Calculated properties

crystal  symmetry  system  theory  remark  result
single ruthenium adatom at the Sb-substituted A step (square microfacet) of Ru(0001), Sb in every third edge site  -  -  PBEsol  the same calculation in r2SCAN+rVV10 missed its lab check on metal adatoms; the adatom is metastable, as it's lower once it enters or rearranges the surface; functionals disagree on its spin; the added element's arrangement is assumed  adsorption energy at the step's foot, from the free atom (negative if bound) -7.345 eV
alpha-quartz SiO₂  P3₂21  complex of a Hf atom occupying a Si lattice site and a native O interstitial, charge -1, spin 1/2, about C1 symmetry, nucleus: Hf with 5 O at 1.94 to 2.05 Å, part of the defect, 2.04 Å from the atom with the most spin  HSE06  the isotropic part lacks core polarization  principal ¹⁷⁷Hf hyperfine value (smallest in size) -39.0 MHz; principal ¹⁷⁷Hf hyperfine value (middle in size) -41.0 MHz; principal ¹⁷⁷Hf hyperfine value (largest in size) -42.3 MHz
OH-terminated amorphous InGaZnO₄ (6.9 OH nm⁻²)  -  reaction O-H* + Hf(NMe2)4 → O-Hf(NMe2)3* + HNMe2 (Hf(NMe2)4 = tetrakis(dimethylamido)hafnium) at a full inhibitor layer of (dimethylamino)trimethylsilane (bound by SiMe3(NMe2) + H* → SiC3H9* + C2H7N; 3.4 per nm²), in-plane cell area 1.16 nm², pressure of the gas 10 Pa  transition-state theory on r2SCAN+rVV10  not checked against measurements; a surface atom is drawn up, over an unknown barrier; an unconfirmed saddle; one patch of a glass that a learned potential made; the slab has a lower form; with estimated vibrations  Arrhenius activation energy of the reaction from the adsorbed state (250 °C) 2.38 eV; log10 of the prefactor of the reaction from the adsorbed state in s⁻¹ (250 °C) 9.6; log10 of the rate constant of the reaction from the adsorbed state in s⁻¹ (250 °C) -13.4; log10 of the reverse rate constant in s⁻¹ (250 °C) 3.9; log10 of the reaction probability per collision (250 °C) -27.7
junction with 2 atomic layers of bcc Mo(110) sandwiched between two bcc W(110) electrodes  -  lowest layer listed first, strain within 0.4%, close-packed rows parallel  r2SCAN  this method missed its lab check; an idealized interface  work of adhesion (between the Mo and the upper W) 6.60 J/m²
CoSi₂(111) (bare, Si-Co-Si termination)  -  C atom (in C6H18N3Sn; bonded to 3 H and N; one of 6 alike) of reacted Sn(NMe2)4 (split into C6H18N3Sn (on Co and Si) and C2H6N (on Si)), θ = 0.91 nm⁻²  r2SCAN+rVV10  other products may be lower  shortest bond length C-H 1.09 Å; longest bond length C-H 1.10 Å; bond length C-N 1.47 Å; height above the adsorbate-free surface's top heavy atom 2.7 Å
the gas-phase dissociation SeMe(vinyl) → SeMe + C2H3  -  -  CCSD(T)//ωB97X-D3(BJ)  not checked against measurements  bond dissociation energy at 0 K 3.11 eV
aqueous cleavage of the Si-H bond of SiH-H on an edge of a ten-atom cage cut from silicon and capped with H, as on a (100) face (a cluster model of silicon) by F⁻  -  3 extra explicit H2O, [etchant] = 1 M, associative pathway  r2SCAN-D4/SMD//B3LYP-D4  this method missed its lab check; the change with temperature is unreliable  log10 of the Eyring rate per bond in s⁻¹ (80 °C, 1 mol/L of etchant) -4.0
N_O in amorphous In-Ga-Zn-O (In:Ga:Zn = 4:2:3)  -  O site, originally CN = 4 with r(Ga–O) = 1.89, 1.92 Å and r(In–O) = 2.29, 2.30 Å  HSE06  a learned potential made the glass; not checked against measurements, and a related check on crystals missed; one site in one model  transition level above valence band (+1/-1) 1.52 eV